Computed values

Compound, Symmetry, Case, Functional, Remark, Result
Mo(NH)F4 on Mo/N-terminated β-Mo2N(001), -, -, optB88-vdW//rev-vdW-DF2, the same calculation in rev-vdW-DF2 missed its lab check, "ΔE_form (ref. Mo(s), HF(g), NH3(g), H2(g)) -6.18 eV"
molybdenum disilicide, "I4/mmm, no. 139", "randomly located molybdenum vacancy defects (V_Mo), 17% of Mo sites, equivalent to 5.8 per 100 total lattice sites", PBEsol, -, "r.m.s. atomic displacement √⟨u²⟩ relative to the lattice sites 0.10 Å; largest principal strain against the perfect crystal at equal volume (in any cell, uncertain by up to 2 points) 1.0 %"
SiClCH3(ads) → CH3(ads) + SiCl(ads) on mixed-terminated (Ni/Si) NiSi(111), -, -, optB88-vdW//rev-vdW-DF2, not checked against measurements, ΔrE for separately adsorbed species -0.64 eV
α-silicon nitride, -, "Cr-for-Si substitution (Cr(Si)), Wyckoff position 6c, coordinated by 4 N at an average distance of 1.74 Å", HSE06, a lower state may be missing; less sure for a partly filled d or f shell; the host's gap may be too narrow; this method missed its lab check, charge-state transition level (2-/-) referenced to the VBM 4.53 eV; charge-state transition level (2-/-) under the CBM 1.60 eV
B-tantala, "C2/c, no. 15", "interstitial H atom (H(i)), each chemical potential set to the energy per atom of the pure element", HSE06, a lower state may be missing; not checked against measurements, "defect formation energy E^f for a mid-gap Fermi level -1.00 eV; q minimizing the formation energy E_f(q) at EF = Eg/2 above the VBM 1 e; formation energy (charge +1, Fermi level at VBM) -3.38 eV; formation energy (charge 0, Fermi level at VBM) 1.07 eV; formation energy (charge -1, Fermi level at VBM) 5.52 eV"
an extra Ni atom in hydrogenated amorphous silicon nitride (SiN:H) with 20% H, -, "charge -1, Fermi level at mid-gap, mean over cells' lowest sites", HSE06 on r2SCAN geometries, not checked against measurements; the glass is a bond-switching model; the guest binds to a flaw of the glass in some cells, dissolution energy with respect to a free Ni atom -1.77 eV
wurtzite-type AlN containing Ge at 12.5% of cation sites and charge-balancing cation vacancies at 4.17% of cation sites, -, "σ = 0, single SQS configuration, Al40Ge6N48", r2SCAN, -, "ε11^S (static, ⊥ c) 8.15; κ33 (static, fixed strain) 9.68"
amorphous InGaZnO4 generated with a cooling rate of 270 K/ps, -, "Zn atom (bonded to 4 O; 3.58 Å from the defect) at interstitial H (charge +1; as a hydroxyl; nearest metals Ga at 2.5 Å, Zn at 2.5 Å, Ga at 2.7 Å, Ga at 3.4 Å and In at 3.4 Å)", r2SCAN, "not checked against measurements; a learned potential made the glass; without the cell's charged background, about 0.2 eV higher per unit of positive charge; with the core hole its sign may differ", "Zn 1s binding energy shift in the initial-state approximation, relative to the Zn mean in the pristine film 0.07 eV; initial-state contribution to the Zn 1s binding energy shift, referenced to the same atom with no defect present 0.12 eV"
V_O + N near the interface of a-HfO2 on a-In3GaZn2O8, -, "d_int = 0.0 Å (in a-HfO2, from interface #2)", HSE06, one site in one model, "total spin magnetization in charge state -1 0.00 Bohr magnetons; shortest bond length of the N atom, to Zn, charge state -1 1.964 Å; IAO atomic charge of N for the defect in charge state -1 -1.16 e"
interstitial H near the Si(110)/SiO2 interface, -, "Δz = 0.2 Å into Si from interface 1, 1 Si bonded in the +1 state, 1 Si in the -1 state", r2SCAN, one site in one model; its depth differs with its charge; the same calculation in HSE06 missed its lab check, "effective correlation energy U (negative for negative-U behavior), charge state 0 -0.72 eV"
CH3CHCH2* dissociation to CH2CHCH2* + H* on the CoSi(100) surface exposing both Co and Si, -, -, harmonic transition-state theory on optB88-vdW//rev-vdW-DF2, the same calculation in rev-vdW-DF2 missed its lab check on barriers, "base-10 logarithm of the forward reaction rate constant in s⁻¹ at 200 °C 6.0; base-10 logarithm of the forward reaction rate constant in s⁻¹ at 300 °C 7.1; base-10 logarithm of the forward reaction rate constant in s⁻¹ at 400 °C 7.8; 300 °C reverse rate constant per site at unit coverages, log10(k/s⁻¹) 7.9; base-10 logarithm of the reactive sticking coefficient at 300 °C -0.1"
rutile stannic oxide, "P42/mnm, no. 136", Sc-for-Sn substitution (Sc(Sn)), HSE06, a lower state may be missing; a further charge may be stable; not checked against measurements, lowest thermodynamically stable charge state -1 e